Calculated properties

| compound | space group | system | theory | IP [eV] |
|---|---|---|---|---|
| trigonal AlBN2 | P3m1 | (11-20) surface, slab thickness = 8.6 Å | PBE | 5.11 |